First-principles data

- Ba3Mg6Cu2AgIn3 (space group Fmm2): SOGGA (remark: doubtful: it includes the strain energy of another functional's geometry) E$_{mix}$ (ref. BaMg$_2$AgIn and BaMg$_2$CuIn, both I4mm) -2.911 meV atom⁻¹